At the PBEsol with the coupling to phonons level, tetragonal LaNiN in P4_2/mmc, tetragonal shows a Sommerfeld coefficient of 4.15 mJ/(mol K²).
At the DFT (r2SCAN) level, rhombohedral HgIn in R-3m, rhombohedral shows an α²F-weighted log-average phonon energy from r2SCAN of 3.6 meV, a clean-limit London penetration depth (r2SCAN) of 33 nm, an intrinsic coherence length ξ0 from r²SCAN of 162 nm, a superconducting gap variation over the Fermi surface (r2SCAN) of 31 % and a r2SCAN-calculated λ × mean-squared phonon energy of 46 meV².
According to DFT (r2SCAN), rhombohedral Li4Mg2AlSi in R-3m, rhombohedral has a net magnetization of 0.00 μB/atom.
According to r²SCAN, for one domain at 0 K, orthorhombic Li2GeI4 in Fmm2, orthorhombic has a magnitude of d33 along [001] of 12.7 pC/N.
At the DFT-PBEsol level, Lu2NH2 in P-3m1 shows an electron–phonon coupling constant times mean square phonon energy of 1167 meV² and an ω_log of 28.1 meV.
At the the learned potential PET-MAD, at its own relaxed structure and not DFT's level, hexagonal ThZr2B6 in P6/mmm, hexagonal shows a V0 (MLIP-relaxed structure) of 11.21 A^3/atom, an E_f (MLIP energies, MLIP-relaxed geometries) of -0.899 eV/atom and an energy relative to competing phases from a machine-learning potential at its own optimized geometries of -3 meV per atom.
According to PBEsol, fully quasi-harmonic, ZrNb in P4/mmm has a fully quasi-harmonic average linear thermal expansivity at room temperature using the PBEsol functional of 5.6 ppm/°C.
According to r²SCAN+rVV10, chalcopyrite MgGeAs2 has an electron effective mass for density of states calculations of 0.11 mₑ, an electron effective mass in the lightest direction of 0.11 mₑ, a heaviest principal electron mass of 0.13 mₑ, an energy separation to the next conduction band at the CBM of 0.29 eV, a DOS effective mass md* for holes of 0.37 mₑ and a smallest principal effective mass of holes of 0.23 mₑ.
According to r²SCAN+rVV10, monoclinic Cs2Be2O3 in P2_1/c, monoclinic has an Eb (indirect exciton, incl. ionic screening) of 0.4140 eV, a lowest exciton binding energy including phonon screening of 0.4140 eV, a ground-state exciton radius with lattice screening of 3.6 Å, a fraction of the lowest exciton's binding energy lost to lattice screening of 49 % and an energy below which phonons contribute 90% of the ionic screening of 122 meV.
At the DFT-PBEsol level, orthorhombic Ti2NbO2N3 in Cmcm, orthorhombic (remark: without LO-TO splitting) shows a highest phonon wavenumber at q = 0 (without LO–TO splitting) of 732 cm⁻¹.
At the r²SCAN+rVV10 level, tetragonal BiAl2S4 in P4/nnc, tetragonal shows a highest Γ-point phonon frequency without LO–TO splitting of 531 cm⁻¹, a position of the strongest Raman peak between 120 and 400 cm⁻¹ of 208 cm⁻¹, a scattering efficiency S of the strongest band at Raman shifts from 120 to 400 cm⁻¹ of 1083.5 10⁻⁹ per cm and steradian, a combined scattering efficiency of all Raman peaks from 120 to 400 cm⁻¹ (longitudinal optical phonons omitted) of 1902.5 10⁻⁹ per cm and steradian and an integrated intensity of the strongest Raman peak between 120 and 400 cm⁻¹ relative to the whole spectrum of 26 %.
According to r²SCAN+rVV10, tetragonal RbCuBr2 in I4/mcm, tetragonal has a net magnetization of 0.00 μB/atom.
According to strained cells' levels (r²SCAN, without spin-orbit coupling), rhombohedral LiBiS2 in R-3m, rhombohedral (temperature: 300, bands: hse06, carriers: holes, doping: 19) has a deformation potential constant for holes of 2.1 eV.
According to DFT (r2SCAN), tetragonal Th3Ti2N6 in I4/mmm, tetragonal has a net magnetization of 0.00 μB/atom.
According to DFT (r2SCAN), rhombohedral La2SnPo in R-3m, rhombohedral (no spin) has an E_form of -1.28 eV/atom.
At the r²SCAN+rVV10 level, rhombohedral PtIrTe3 in R-3m, rhombohedral shows a density ρ of 10.77 g/cm³, an E_compound − E_competing phases of 50 meV per atom, a cohesive energy of 4.57 eV/atom and a DOS(EF) of 0.53 per eV per atom.